- Ta₂Fe₂SnTe [P-4m2]: r2SCAN+rVV10 formation energy -0.1 eV per atom
- Y2ZnAs4 [P-4m2]: GGA-PBEsol volume 21 Å3/atom
- β-arsenic telluride: r2SCAN+rVV10 net magnetization 0.0 μ_B/atom
- MgNiO₃ [R-3], temperature: 300: Boltzmann equation in PET-MAD, on a structure that the potential relaxed and DFT didn't mean phonon thermal conductivity κ_ph at 300 K from the Peierls-Boltzmann equation with a learned interatomic potential 23.45 W/m·K, largest principal value of the lattice thermal conductivity tensor at 300 K (machine learning interatomic potential, phonon BTE) 25.85 W/m·K, lowest directional lattice thermal conductivity at 300 K from the Boltzmann transport equation with a machine-learning interatomic potential 18.64 W/m·K, max-to-min anisotropy ratio of the phonon thermal conductivity at 300 K from BTE calculations with a machine-learned force field 1.39, isotropic average of κ_l at 300 K in the absence of isotopic disorder (MLFF-based Boltzmann transport calculation) 24.10 W/m·K, average phonon broadening relative to mode frequency at 300 K from the BTE with a machine-learning force field 0.74 %
- SrIr2As2 [I4/mmm], (103) surface: r²SCAN surface energy per unit area 0.6 J/m^2
- rock-salt tin monosulfide: rev-vdW-DF2 formation energy -0.5 eV per atom [observed: SnS (Pnma): formation enthalpy = -100 kJ/mol, or -0.5182 eV/atom (298 K)]
- ZnGa₂SnN₄ [I-4], temperature: 300: r²SCAN r2SCAN Boltzmann-transport lattice thermal conductivity κ_l along the best-conducting direction at 300 K 63.94 W/m·K, r2SCAN-BTE orientationally averaged lattice thermal conductivity at 300 K in the isotopically pure limit 70.90 W/m·K, Γ_4ph/Γ_total of heat-carrying phonons at 300 K (r2SCAN, BTE) 3.7 %, phonon MFP at 50% of cumulative κ_L at 300 K from the Boltzmann transport equation with r2SCAN 309.0 nm, κ_lat along the a axis at 300 K from the phonon Boltzmann equation in r2SCAN 62.88 W/m·K, BTE-calculated b-direction phonon thermal conductivity κ_ph at 300 K in r2SCAN 62.88 W/m·K
- Sc8PdPt7Bi4Sb4 [F-43m], temperature: 300, grain: 50: Boltzmann equation in PET-MAD, on a structure that the potential relaxed and DFT didn't mean phonon thermal conductivity κ_ph at 300 K from the Peierls-Boltzmann equation with a learned interatomic potential 6.63 W/m·K, largest principal value of the lattice thermal conductivity tensor at 300 K (machine learning interatomic potential, phonon BTE) 6.63 W/m·K, lowest directional lattice thermal conductivity at 300 K from the Boltzmann transport equation with a machine-learning interatomic potential 6.63 W/m·K, max-to-min anisotropy ratio of the phonon thermal conductivity at 300 K from BTE calculations with a machine-learned force field 1.00, isotropic average of κ_l at 300 K in the absence of isotopic disorder (MLFF-based Boltzmann transport calculation) 6.66 W/m·K, average phonon broadening relative to mode frequency at 300 K from the BTE with a machine-learning force field 0.63 %
- Ba₄AgAs [R-3m]: r2SCAN+rVV10 volume 50 Å3/atom
- sulvanite-type copper vanadium telluride, temperature: 300: Boltzmann equation in r2SCAN BTE-calculated mean phonon thermal conductivity κ_ph at 300 K using the r²SCAN functional 6.44 W/m·K, lattice thermal conductivity along the least conductive direction at 300 K (BTE, r2SCAN) 6.44 W/m·K, max/min LTC anisotropy at 300 K (DFT-r2SCAN + BTE) 1.00, mean fractional phonon linewidth at T = 300 K from r²SCAN Boltzmann transport calculations 0.79 %, relative coherence contribution to the lattice thermal conductivity at 300 K (BTE, r2SCAN) 0.78 %
- Rb₆BaHfNb₆O₂₁ [R3]: r²SCAN crystal density 5.95 g/cc, E_coh 6.01 eV per atom
- Li3NiIr5Zn [Amm2], (001) surface, no spin: r²SCAN surface energy per unit area 1.6 J/m^2